DFT results

When one NH3 molecule in hydrogenated amorphous silicon carbonitride (SiCN:H) with 21% H (modelled as Si46N32C26H28) (at one cell's lowest site, centred 1.89 Å from the nearest atom of the undisturbed glass, closest contact H to H 1.30 Å) is calculated with PBE0-D3(BJ) on r²SCAN+rVV10 geometries (remark: not checked against measurements; the glass is a bond-switching model; bonds of the glass change; for the intact gas, which may also react with the glass), the energy of solution from the gas phase (negative if energetically favourable) is -0.57 eV.

When the aqueous equilibrium [MoO4]²⁻ + C2H4O3 ⇌ [MoO3(C2H2O3)]²⁻ + H2O (ligand, in any protonation state: glycolate) is calculated with PBE0-D3(BJ)/SMD//B3LYP-D4 with no outer waters (remark: not checked against measurements, and ωB97M-V/SMD's mean absolute error on binding constants is 8.1 log units), the base-10 logarithm of the equilibrium constant at 25 °C is 5.4.

When a pair of Al atoms, each substituting for Cu, in Cu (#225) (108-site supercell) is calculated with r²SCAN (remark: this method missed its lab check on indium's pairs in Cu and Ag; may not be converged with the k-mesh), the E_bind for the most energetically favourable geometry found (positive if bound) is 0.012 eV.

When atomic H adsorbed on AlN(10-10), with one F on each top Al and one H on each top N (coverage 1.08 per nm²) is calculated with RPBE-D3//r²SCAN+rVV10 (remark: not checked against measurements), the Ead (negative values indicate attraction to the surface) is -0.08 eV and the adsorption energy using one-half the total energy of free H₂ as the zero is 2.21 eV.